Computed values

* H-terminated Si(001)-(2×1) except at the reaction site, reaction SnH4(g) → SnH3* + H* (dissociative adsorption; SnH3 goes to the Ge atom and H to the Si atom) at the two atoms of one dimer (bare Si and bare Ge), surface supercell of 2.36 nm²: transition-state theory on HSE06-D3(BJ)//r2SCAN+rVV10 (remark: r2SCAN+rVV10 missed its lab check on barriers) log10 of the rate constant of crossing the barrier in s⁻¹ (from the adsorbed state, 400 °C) 11.5, log10 of the rate constant of crossing the barrier in s⁻¹ (from the adsorbed state, 600 °C) 11.7, log10 of the rate constant of crossing the barrier in s⁻¹ (from the adsorbed state, 800 °C) 11.8, log10 of the rate constant of crossing the barrier in s⁻¹ (from the adsorbed state, 1000 °C) 11.9
* clean Si(100)-p(2×2) with buckled dimers, reaction SiMe3Cl → SiMe3* + Cl* (dissociative adsorption), surface supercell of 1.18 nm²: transition-state theory on r2SCAN+rVV10 (remark: this method missed its lab check on barriers) log10 of the rate constant of crossing the barrier in s⁻¹ (from the adsorbed state, 300 °C) 8.6, log10 of the rate constant of crossing the barrier in s⁻¹ (from the adsorbed state, 400 °C) 9.0
* α-cristobalite SiO2(101) with 4.9 Q3 silanols (single Si-OH) per nm², reaction O-AlMe2* → O-Al(CH2)* + CH4 (hydrogen transfer between ligands; following O-H* + AlMe3 → O-AlMe2* + CH4; the grafted Al is bonded to one O and one OH of the surface), surface supercell of 1.63 nm²: transition-state theory on rev-vdW-DF2//r2SCAN+rVV10 (remark: not checked against measurements; a lower path may exist) log10 of the rate constant of crossing the barrier in s⁻¹ (100 °C) -25.6, log10 of the rate constant of crossing the barrier in s⁻¹ (200 °C) -17.4, log10 of the rate constant of crossing the barrier in s⁻¹ (300 °C) -12.0, log10 of the rate constant of crossing the barrier in s⁻¹ (400 °C) -8.3